[PBEsol] rutile TiO2 with 2 W for Ti and 1 Ti vacancy in 8 formula units, lowest arrangement found, stress-free, space group C2/m, the ideal rutile cell's axes a ≤ b (remark: the same calculation in PBEsol on the r2SCAN+rVV10 structure missed its lab check): high-frequency dielectric constant along a = 6.69, high-frequency dielectric constant along b = 6.69, cc component of the high-frequency dielectric tensor ε∞ = 7.06
[rev-vdW-DF2] surface dissociation step O2(ad) → 2 O(ad) on rhodium(111) with a pre-existing oxygen coverage of 9.9 atoms per nm², 1.01 nm² of surface per periodic cell (remark: this method missed its lab check on clean surfaces' barriers; the layer rearranges into a higher form than its reference, and a lower one may exist; the search may have missed a lower arrangement of the layer): transition-state energy relative to the adsorbed reactant = 0.58 eV, reverse Ea relative to isolated adsorbed products = 1.79 eV, TS energy shift, covered minus clean surface, gas-referenced = 1.78 eV
[LDA] wurtzite-type Al0.83Sc0.17N with yttrium substituted on 16.7% of the cation sites, 0 GPa, Al32Sc8Y8N48 quasirandom supercell, single configuration (remark: the same calculation in r2SCAN+rVV10 missed its lab check): thickness-mode electromechanical coupling coefficient kt² = 19.8 %
[r²SCAN with HSE06 band edges] alpha-gallium oxide, boron substituting for oxygen (remark: an unsure finite-size correction): zero-phonon line for electron capture in charge state +5 = 2.76 eV, Franck-Condon shift dFC for capture of an electron by a center of charge +5 = 1.73 eV, PL band width W(300 K) for electron capture by the +5 state = 0.72 eV
[r²SCAN on HSE06 geometries] InGaZnO4 [P2/m], Li on Zn's site next to a vacancy of O, Ga and Zn ordered in rows, charge 0, spin 1/2, on the O site with 3 In and 1 Zn at a mean 2.12 Å, about Cs symmetry, nucleus: In with 6 O at 2.14 to 2.21 Å, 5.79 Å from the atom with the most spin (remark: this charge is never the stable one; the isotropic part lacks core polarization): indium-115 isotropic HFC constant = 58.2 MHz, b(¹¹⁵In) (A∥ = a + 2b) = 0.45 MHz
[r2SCAN] amorphous In-Ga-O with In:Ga = 1:1, O atom (bonded to 1 In and 2 Ga; 3.16 Å from the defect) at interstitial H (charge -1; as H on metal; nearest metals In at 1.9 Å, In at 2.0 Å, Ga at 2.6 Å, In at 2.9 Å and Ga at 3.4 Å) (remark: such values missed their lab check; a learned potential made the glass; usually not the lowest form at this charge; includes a lasting rearrangement of the glass): ¹⁷O QCC (C_Q) = 5.22 MHz, electric-field-gradient (EFG) asymmetry η = 0.16
[HSE06 on r²SCAN+rVV10 geometries] Ti:Hf0.5Zr0.5O2 in the antipolar Pbca phase, 6.25 cation% Ti, polar-phase (111) in-plane lattice, ε∥ = -2%, this phase in its lowest-energy epitaxial orientation, single quasirandom Hf15Zr15Ti2O64 supercell (remark: not checked against measurements): calculated bandgap (counting any defect levels) = 4.77 eV
[scalar-relativistic ωB97M-V] an isolated pair of neutral S and Re atoms, lowest electronic state found, relative to the separate atoms (remark: not checked against measurements): interaction energy ΔE_int at 0.25 Å = 11047.6 eV, interaction energy ΔE_int at 0.3 Å = 7041.3 eV, interaction energy ΔE_int at 0.35 Å = 4712.9 eV, interaction energy ΔE_int at 0.4 Å = 3266.7 eV, interaction energy ΔE_int at 0.45 Å = 2306.3 eV, interaction energy ΔE_int at 0.5 Å = 1656.2 eV
[r²SCAN on HSE06 geometries] HfZrO4 [Pc], C on O's site next to a vacancy of O, polar orthorhombic phase, Hf and Zr in alternate (001) planes, charge +3, spin 1/2, on the O site with 1 Hf and 2 Zr at a mean 2.11 Å and the O site with 2 Hf and 1 Zr at a mean 2.11 Å, about C1 symmetry, nucleus: Zr with 6 O at 2.04 to 2.28 Å and 1 C at 2.27 Å, 2.27 Å from the atom with the most spin (remark: the isotropic part lacks core polarization; in a test radical the isotropic part was over 25% off the all-electron value): ⁹¹Zr anisotropic hyperfine coupling constant b (A∥ = a + 2b) = -7.24 MHz
[RPBE//rev-vdW-DF2] (310) AlCu surface [C2/m, no. 12], outer planes as cut: Cu/Al/Cu/Cu at depths of 0.0/0.3/0.6/0.8 Å, axes: 12.1 × 4.1 × 6.9 Å (remark: not checked against measurements): workfunction = 4.35 eV
[r²SCAN on r²SCAN+rVV10 geometries] clean Ru(0001), surface Ru atom (bonded to 9 Ru, and to Zr of the adsorbate; 0.1 Å below the adsorbate-free surface's top heavy atom) beside intact adsorbed ZrCl4, adsorption density 0.99 nm⁻²: Q_Bader of Ru (ground state) = -0.37 e, Bader charge on core-ionised Ru, counting the hole's positive charge = -0.63 e
[r²SCAN+rVV10] a shorted capacitor of polar (Pca21) HfO2 (001) between Mo-ended MoN(0001) electrodes, 8 cation planes thick, NiAs-type MoN strained to fit the film, abrupt single-domain model, polarization counted from cubic fluorite, at the interface that the polarization points toward (remark: not checked against measurements; the electrode is strained by up to 5.7%): interlayer spacing between the last cation layer of the film and the first electrode layer = 2.52 Å, first-layer buckling of the electrode = 0.21 Å, QTAIM charge per unit area on the closer half of the electrode = 0.15 e/nm², Bader atomic charge averaged over the film's outermost O atoms = -1.25 e, furthest extent of the film's oxygen beyond its last cation layer towards the electrode = 0.88 Å